DFT results

1. Mn₇PdN₂ (manganese palladium nitride) (No. 123), S atom occupying a N lattice site (S_N), 1 in 8: PBEsol (remark: doubtful) energy of substitution 2.46 eV
2. Sn2Ge3 (C2), In substituting for Sn (next to 2 Ge and 2 Sn), 1 in 12: r²SCAN energy of substitution 0.27 eV
3. Cs₃RbHg₂Sn₂ intermetallic (No. 6), Sr atom occupying a Rb lattice site (Sr_Rb), 1 in 4: r2SCAN+D3(BJ)-ATM energy of substitution 0.06 eV
4. Sr₃SiCl₂ (No. 12), S atom occupying a Cl lattice site (S_Cl), 1 in 10: r2SCAN+SOC energy of substitution -0.27 eV
5. Ge₁₁Si₅ (No. 1), As atom occupying a Ge lattice site (As_Ge) (site 1 of 11), 1 in 44: r²SCAN (remark: doubtful) energy of substitution 0.63 eV
6. Pt₂Pd₃ intermetallic (No. 139), Au atom occupying a Pd lattice site (Au_Pd) (next to 8 Pd and 4 Pt), 1 in 15: rev-vdW-DF2 (remark: doubtful: it includes the strain energy of another functional's geometry) energy of substitution 0.01 eV
7. Sn₂Pt₂S₅Se₃ (No. 156), Ga atom occupying a Pt lattice site (Ga_Pt) (next to 6 S), 1 in 6: vdW-DF2 energy of substitution -0.10 eV
8. L12 MnPt3 (Pm-3m), Mg substituting for Pt, 1 in 24: HSE06 (remark: doubtful: it includes the strain energy of another functional's geometry) energy of substitution -1.01 eV
9. YSb₄Te₇ (No. 164), Sn atom occupying a Sb lattice site (Sn_Sb) (3-fold site), 1 in 12: LDA (remark: doubtful: it includes the strain energy of another functional's geometry) energy of substitution -0.86 eV
10. Pd₃In intermetallic (No. 59), Hg atom occupying an In lattice site (Hg_In), 1 in 8: PBEsol energy of substitution 1.14 eV
11. K₄Re₂OCl₁₀ (No. 69), Al atom occupying a Re lattice site (Al_Re), 1 in 4: MS1 (remark: not the ground state; doubtful: it includes the strain energy of another functional's geometry) energy of substitution -4.43 eV
12. CaMg₂Pd₉ intermetallic (No. 123), Ni atom occupying a Pd lattice site (Ni_Pd) (site 3 of 4), 1 in 18: MACE-MPA-0 (machine-learned potential) energy of substitution 0.38 eV